r2SCAN run on AlSb (aluminium antimonide) in No. 216, O substituting for Sb at the Sb core of a 30° Shockley partial, Burgers vector 1/6⟨112⟩, line along ⟨110⟩, glide plane (111), core structure: glide set, with its core atoms paired along the line, one defect per 17.5 Å of line finished: nearest-neighbor distance of O in bulk, q = -1 = 1.87 Å, Löwdin atomic charge on O in the bulk (q = -1) = -0.82 e